{"formula": "intermediate 2 of the aqueous Si(OSiH₃)(OH)₂-OSiH₃ + HF reaction (Si-O bond breaking, cluster model of SiO₂)", "case": "6 further explicit waters, etchant at 1 mol/L, associative path; at this point: adduct", "xc": "B3LYP-D4/C-PCM", "distance between the central Si and the leaving O [Å]": 1.967, "d(Si–F) of the new bond [Å]": 1.678, "bond angle between the newly attached and departing groups [deg]": 178}
{"formula": "reaction Co(EtCp)2* → Co(cyclo[C(CHCH3)CHCHCHCH])(EtCp)* + H* on Co(0001)", "xc": "harmonic transition-state theory on r2SCAN+rVV10//rev-vdW-DF2", "remark": "the same calculation in rev-vdW-DF2 missed its lab check on barriers", "log10 of the forward rate constant in s⁻¹ at 200 °C": 7.4, "log10 of the forward rate constant in s⁻¹ at 300 °C": 8.4, "log10 of the forward rate constant in s⁻¹ at 400 °C": 9.2, "log10 of the probability of reaction per surface impingement from the gas at 300 °C": 0.0}
{"formula": "amorphous InGaZnO_x (In/Ga/Zn molar ratio 3/1/2)", "case": "O atom (bonded to 1 In, 1 Ga and 2 Zn; 3.04 Å from the defect) at an O vacancy (charge +2; the missing O was bonded to 2 In and 1 Ga; nearest metals In at 2.3 Å, In at 2.4 Å, Ga at 2.6 Å, Zn at 3.4 Å and Ga at 3.5 Å)", "xc": "r²SCAN", "remark": "not checked against measurements; a learned potential made the glass; without the cell's charged background, about 0.2 eV higher per unit of positive charge; with the core hole its sign may differ", "initial-state oxygen 1s core-electron binding energy minus its mean value in the film without defects [eV]": 1.44, "initial-state oxygen 1s core-electron binding energy minus that of the same atom without the defect [eV]": 0.49}
{"formula": "V_O defect in the interface region of a-HfO₂ on a-In₂O₃", "case": "0.5 Å into the amorphous In2O3 from interface 2, total charge 0, reaction: the O vacancy + H2 → 2 H on its cations", "xc": "HISS", "remark": "one path at one site in one model; may include a change elsewhere in the stack; not checked against measurements", "energy of the transition state relative to the final state [eV]": 0.68}
{"formula": "interstitial H in the GeO₂/Ge(001) interface region", "case": "6.3 Å into Ge, measured from interface 1, 2 Ge bonds (q = +1), 1 Ge bonds (q = -1)", "xc": "HSE06", "remark": "one site in one model", "total spin magnetic moment (q = +1) [μ_B]": 0.00, "H–Ge bond length, the shortest bond of the H atom, in charge state +1 [Å]": 1.659, "IAO charge of the H atom, charge state +1 [e]": -0.10}
{"formula": "single H adsorbate per surface cell on the (110) surface of CsCl-type NiAl", "case": "surface unit cell of area 93 Å²", "xc": "r2SCAN + Boltzmann transport", "remark": "this method missed its lab check on pure metals", "surface diffuseness 1 − p (0 = fully specular)": 0.312, "dρ/d(1/t) per surface in the thick-film limit, averaged over transport directions [μΩ cm nm]": 4.32, "dρ/d(1/t) per surface in the thick-film limit, J ∥ [001] [μΩ cm nm]": 3.54, "dρ/d(1/t) per surface in the thick-film limit, J ∥ [11̄0] [μΩ cm nm]": 5.10, "σ_diff per defect [Å²]": 10.0, "excess ρ·t over the clean surface for a normalized defect density of 1 nm⁻² [μΩ cm nm]": 1.38}
{"formula": "Br + I system (two neutral atoms in free space)", "case": "lowest-lying state found, measured from the free-atom dissociation limit", "xc": "scalar-relativistic r2SCAN", "remark": "not checked against measurements", "interatomic potential at 1.3 Å [eV]": 70.01, "interatomic potential at 1.4 Å [eV]": 46.88, "interatomic potential at 1.5 Å [eV]": 30.76, "interatomic potential at 1.6 Å [eV]": 19.59, "interatomic potential at 1.8 Å [eV]": 6.702, "interatomic potential at 2 Å [eV]": 0.908}
{"formula": "gas-phase bond fission of WF₅(OH) yielding WF₄(OH) + F", "xc": "ωB97M-V//ωB97X-D3(BJ)", "remark": "not checked against measurements", "BDE(0 K) [eV]": 4.68}
{"formula": "MgO", "sg": "Fm-3m", "case": "Na on Mg's site, charge -1, no free-carrier scattering, 1e20 defects/cm³", "xc": "HSE06 (partly with r2SCAN force constants) + T-matrix and Boltzmann transport", "remark": "the same calculation in r2SCAN missed its lab check on dopants that give free carriers; the defect's scattering is probably a little low", "mean inverse phonon lifetime at 2 THz from defect-induced force-constant changes alone [ns⁻¹]": 0.047, "mean inverse phonon lifetime at 3 THz from defect-induced force-constant changes alone [ns⁻¹]": 0.27, "mean inverse phonon lifetime at 4 THz from defect-induced force-constant changes alone [ns⁻¹]": 0.90, "mean inverse phonon lifetime at 6 THz from defect-induced force-constant changes alone [ns⁻¹]": 5.3, "mean inverse phonon lifetime at 8 THz from defect-induced force-constant changes alone [ns⁻¹]": 40, "mean inverse phonon lifetime at 12 THz from defect-induced force-constant changes alone [ns⁻¹]": 82}
{"formula": "an isolated pair of neutral Te and Ta atoms", "case": "lowest electronic state found, head-on collision, by centre-of-mass energy", "xc": "scalar-relativistic LDA", "remark": "not checked against measurements", "closest-approach distance at 300 eV [Å]": 0.991, "closest-approach distance at 1000 eV [Å]": 0.742, "closest-approach distance at 3000 eV [Å]": 0.548}
{"formula": "an isolated pair of neutral Se and Nb atoms", "case": "lowest electronic state found, relative to the separate atoms", "xc": "scalar-relativistic MP2", "remark": "not checked against measurements; less sure, as one determinant describes the pair poorly", "interatomic potential at 1.2 Å [eV]": 71.40}
{"formula": "HfO₂ (hafnium oxide)", "sg": "Pca2₁, No. 29", "case": "C–Si defect pair (C_O–Si_Hf), lowest-energy structure taken separately for each charge", "xc": "DD-r2SCAN", "remark": "not checked against measurements", "ΔV_rel (q = +2, E_F = E_V) [Å3]": -0.6, "relaxation volume in charge state +2 with the Fermi level at the conduction band minimum [Å3]": 3.1, "slope of defect formation energy vs. (001) biaxial tensile strain, charge state +2, Fermi level at VBM [meV/%]": -140, "strain coefficient of the formation energy for uniaxial stress along [100], tension positive, charge state q = +2, E_F = VBM [meV/%]": -213}
{"formula": "gaseous MnI(CO)4", "case": "name: tetracarbonyliodomanganese", "xc": "ωB97M-V//ωB97X-D3(BJ)", "I 5p character of the vertically ionized orbital [%]": 56, "Mn 3d character of the vertically ionized orbital [%]": 36, "r.m.s. radius of the orbital that loses an electron on vertical ionisation [Å]": 1.9}
{"formula": "RhAl (rhodium aluminide)", "sg": "Pm3̄m, No. 221", "case": "free-standing [100] NW (diameter 0.82 nm), wire stoichiometry Al₆Rh₆, 12 atoms in the 1D unit cell, temperature 300 K, axial current flow", "xc": "PBEsol + non-self-consistent spin-orbit coupling on rescaled r2SCAN geometries", "remark": "not checked against measurements", "conductance in the ballistic limit (Fermi energy shifted by -0.2 eV) [G₀]": 5.99, "conductance in the ballistic limit (Fermi energy shifted by -0.1 eV) [G₀]": 5.98, "conductance in the ballistic limit (Fermi energy shifted by +0.1 eV) [G₀]": 5.96, "conductance in the ballistic limit (Fermi energy shifted by +0.2 eV) [G₀]": 5.38}
{"formula": "Ir (iridium)", "sg": "Fm3̄m, No. 225", "case": "free-standing [100] NW (diameter 1 nm), 21 atoms per unit cell", "xc": "r²SCAN", "N(E_F) [states/(eV atom)]": 0.737}
{"formula": "amorphous HfO2 between TiN(001) electrodes with 5.2 more O per nm²", "case": "O atom (bonded to 3 Hf at 2.03 to 2.23 Å; 2.6 Å from the defect's centre; 4.5 Å into the amorphous HfO2 from the electrode's outer plane) at an O vacancy (4.2 Å into the amorphous HfO2 from the electrode's outer plane) in a stack", "xc": "PBEsol ΔSCF on r2SCAN geometries", "remark": "atoms' shifts narrowly missed their lab check; one small model of the interface; the stack has a lower, rebuilt form; includes a wider rearrangement of the stack; atoms move off their sites; the defect has rebonded away from its first site; the oxide's binding energies are probably too high", "O 1s XPS peak position in binding energy (E_F = 0, calibrated to one measured peak) [eV]": 530.60}
{"formula": "the reaction Cu(hfac)(vtms)(g) + 3 Al(CH3)3(g) → CuAl2(s) + Al(hfac)(CH3)2(g) + vtms(g) + 7/3 CH3CCH(g) + 35/6 H2(g)", "case": "hfac: hexafluoroacetylacetonate, vtms: vinyltrimethylsilane, SiC5H12", "xc": "RPBE//rev-vdW-DF2", "remark": "this method missed its lab check, putting depositions too far uphill", "reaction energy without zero-point or thermal corrections [eV]": 4.41, "free energy of reaction, ΔG_r, at 200 °C and a partial pressure of 1 bar for each gas [eV]": 0.27, "free energy of reaction, ΔG_r, at 300 °C and a partial pressure of 1 bar for each gas [eV]": -0.39, "free energy of reaction, ΔG_r, at 400 °C and a partial pressure of 1 bar for each gas [eV]": -1.06}
{"formula": "AlN (aluminum nitride)", "sg": "P6₃mc, No. 186", "case": "ordered alloy with S substituting for 1 of 8 N atoms, wurtzite, charge-neutral Al₈N₇S supercell, space group P3m1, uniaxial tension along [0001], other stress components relaxed", "xc": "r²SCAN", "remark": "run without spin, though a magnetic state lies lower at the highest stress", "deformation energy ΔE at 12.5% strain in tension [meV/atom]": 155.9, "deformation energy ΔE at 13.1% strain in tension [meV/atom]": 169.0, "deformation energy ΔE at 15% strain in tension [meV/atom]": 163.8}
{"formula": "Ru(CO)₃ + H⁺ + 2e⁻ channel in the electron ionization of gas-phase RuH(CO)₃", "xc": "PBE0-D3(BJ)//ωB97X-D3(BJ)", "remark": "not checked against measurements", "thermochemical reaction threshold ΔE(0 K) [eV]": 16.22}
{"formula": "a-InZnO (In:Zn = 1:3)", "case": "O atom (bonded to 3 In and 1 Zn at 2.07 to 2.18 Å), defect-free quenched configuration #4", "xc": "r2SCAN with semicore states", "remark": "such values missed their lab check; a learned potential made the glass", "¹⁷O quadrupole coupling constant (C_Q) [MHz]": 3.18}
{"formula": "Al cluster with 2 atoms on Cu(111)", "case": "minimum-energy surface-parallel geometry", "xc": "r2SCAN+rVV10", "d_min(Al-Al) in the cluster [Å]": 2.64, "nearest-neighbor distance to a surface Cu atom [Å]": 2.40, "cluster net charge from Bader analysis [e]": 1.52, "m_s of the cluster (Hirshfeld, net) [μ_B]": 0.0, "E_adh (vs. isolated cluster at its as-adsorbed geometry, positive if bound) [eV]": 5.34}
{"formula": "amorphous In-Zn oxide (In:Zn = 1:1)", "case": "Zn atom (bonded to 4 O; 3.77 Å from the defect) at an O vacancy holding one H (charge +1; as H on metal; the missing O was bonded to 1 In and 3 Zn; nearest metals Zn at 1.9 Å, In at 1.9 Å, Zn at 2.1 Å, Zn at 2.6 Å and Zn at 3.3 Å)", "xc": "r²SCAN", "remark": "not checked against measurements; a learned potential made the glass; without the cell's charged background, about 0.2 eV higher per unit of positive charge; with the core hole its sign may differ", "initial-state zinc 1s core-electron binding energy minus its mean value in the film without defects [eV]": -0.15, "initial-state zinc 1s core-electron binding energy minus that of the same atom without the defect [eV]": 0.04}
{"formula": "La-doped tetragonal (P42/nmc) HfO₂ with La on 6.25% of cation sites and compensating vacancies on 1.56% of O sites", "case": "on a (001) polar-phase template at -2% epitaxial strain, in its own energetically favored orientation, one Hf₃₀La₂O₆₃ quasirandom configuration", "xc": "LDA", "remark": "not checked against measurements; the tetragonal cell is distorted, and is tetragonal only on average", "calculated energy band gap (counting any defect levels) [eV]": 4.12}
{"formula": "ZnO (zinc oxide)", "case": "P incorporated on the O sublattice, -1 charge state, 1 × 10²⁰ defects per cm³, excluding scattering by free carriers, isotropic average", "xc": "r2SCAN + T-matrix and Boltzmann transport", "remark": "this method missed its lab check on dopants that give free carriers; the defect's scattering is probably a little low; the change in the bonds probably reaches beyond the atoms calculated", "lattice thermal conductivity κ_L at 300 K for a boundary mean free path of 20 nm [W/(m K)]": 9.27, "lattice thermal conductivity κ_L at 300 K for a boundary mean free path of 100 nm [W/(m K)]": 16.5, "lattice thermal conductivity κ_L at 300 K for a boundary mean free path of 1000 nm [W/(m K)]": 25.1}
{"formula": "dissociative electron attachment to gas-phase W(OH) giving W⁻ + OH", "xc": "CCSD(T)//ωB97X-D3(BJ)", "remark": "not checked against measurements; includes a large, rough spin-orbit shift; a ground state's spin is unsure", "thermochemical reaction threshold ΔE(0 K) [eV]": 3.38}
{"formula": "dissociative ionization of gaseous MgBr(NH₂) by electron impact to give MgBr + NH₂⁺ + 2 e⁻", "xc": "r2SCAN-D4//ωB97X-D3(BJ)", "remark": "not checked against measurements", "thermochemical reaction threshold ΔE(0 K) [eV]": 14.37}
{"formula": "gaseous CClBr2I", "case": "name: dibromochloroiodomethane", "xc": "ωB97M-V without VV10//ωB97X-D3(BJ)", "remark": "not checked against measurements", "mean electronic polarisability at zero frequency [Å3]": 15.4}
{"formula": "amorphous SiO2 with 4.1 OH per nm²", "case": "Cl atom (in Cl2Ta; bonded to Ta; accepting an H bond from O) of the adsorbed product of the step O-H* + (O)2TaCl3* → (O)3TaCl2* + HCl (earlier: TaCl5 binds at O-H and loses Cl as HCl, then the grafted group loses Cl as HCl to another O-H), coverage 0.69 per nm²", "xc": "r2SCAN on r2SCAN+rVV10 geometries", "remark": "one small patch, and a learned potential made the glass; the surface is metastable, as it has a lower form; the product may have lower forms", "ground-state QTAIM charge of Cl [e]": -0.61, "final-state Bader charge of Cl, including the core-hole charge [e]": 0.08, "core-hole-induced increase in the adsorbate's Bader electron count (overestimates CT)": 0.28}
{"formula": "an isolated pair of neutral Li and Co atoms", "case": "lowest electronic state found, spin-unrestricted", "xc": "scalar-relativistic r2SCAN", "⟨S**2⟩ at r = 0.07 Å": 0.00, "⟨S**2⟩ at r = 0.1 Å": 0.00, "⟨S**2⟩ at r = 0.125 Å": 0.00, "⟨S**2⟩ at r = 0.15 Å": 0.00, "⟨S**2⟩ at r = 0.2 Å": 0.00, "⟨S**2⟩ at r = 0.25 Å": 0.00}
{"formula": "the gas-phase reaction BBr → B + Br", "xc": "a collision-limit estimate on r2SCAN-D4//PBE0-D3(BJ)", "remark": "not checked against measurements", "upper bound on log10(k∞/s⁻¹) at 200 °C": -31.9, "upper bound on log10(k∞/s⁻¹) at 300 °C": -23.7, "upper bound on log10(k∞/s⁻¹) at 400 °C": -17.8}
{"formula": "a-InGaO (In:Ga = 3:1)", "case": "nearest metal to an H on metal at an O vacancy holding one H (charge +1)", "xc": "r2SCAN ΔSCF", "remark": "not checked against measurements; a learned potential made the glass; without the cell's charged background, about 0.2 eV higher per unit of positive charge", "average Ga 2p chemical shift at 7 gallium sites from the mean gallium binding energy in the defect-free film [eV]": 0.24, "Ga 2p XPS binding-energy shift from the element's average in the defect-free film (lowest of 7 sites occupied by Ga) [eV]": -0.10, "Ga 2p binding energy minus its mean over Ga atoms in the defect-free film, highest of 7 sites where the atom in question is Ga [eV]": 0.48}
{"formula": "OH-covered wurtzite CoO(0001) (5.7 bridging OH/nm²) as a model for the native oxide on Co", "case": "H2 adsorbed on a full inhibitor layer of aniline (bound by aniline + OH* → C6H6N* + H2O; 3.6 per nm²), 1.40 nm² supercell", "xc": "r2SCAN+rVV10", "remark": "includes a rearrangement of the surface; the reference surface relaxed to a lower form", "change in surface dipole moment per simulation cell upon adsorption (positive when its positive end faces outward) [e Å]": 0.01, "ZPE correction to E_ads [eV]": 0.07, "harmonic adsorption entropy at 250 °C and 1 bar [J/(mol K)]": -84}